DFT results

Formula; System; Theory; Remark; Vertical ionization energy [eV]; E(neutral) − E(anion) with both at the neutral equilibrium geometry [eV]; Anion VDE [eV]
gaseous TeOF3; name: trifluorooxotellurium; r²SCAN-D4//ωB97X-D3(BJ); not checked against measurements; 12.11; 3.53; 5.10